## reaction Rh(EtCp)(chd)* + O* → Rh(EtCp)* + cyclo[CH(O)CHCH2CH2CHCH]* on Rh(211) precovered with 7.9 O per nm², 1.78 nm² cell, chd: 1,3-cyclohexadiene
rev-vdW-DF2 results
remark: this method missed its lab check on clean surfaces' barriers; the layer rearranges into a higher form than its reference, and a lower one may exist; an adsorbate's ring lies on the surface, and has nearly left its metal; the barrier may be too high, as the path starts above the reactants' lowest state; the barrier may be too low, as DFT didn't follow the whole path; DFT didn't follow the whole path
ΔE‡ from the separately adsorbed reactants: 2.93 eV

## MoO₂Br₂* + SiI₃* → MoO₂Br* + SiBrI₃* over the Mo/Si-terminated (110) surface of the tetragonal polymorph of MoSi₂
optB88-vdW//rev-vdW-DF2 results
remark: the same calculation in rev-vdW-DF2 missed its lab check; a much lower path may exist
ΔE‡ from the separately adsorbed reactants: 1.24 eV

## reaction Ir(C2H4)2(acac)* + O* → Ir(C2H4)2* + CH3C(O)2CHC(CH3)O* on Ir(111) precovered with 7.4 O per nm², 1.61 nm² cell, acac: acetylacetonate
RPBE//rev-vdW-DF2 results
remark: only an estimate, as no saddle converged
ΔE‡ from the separately adsorbed reactants: 2.09 eV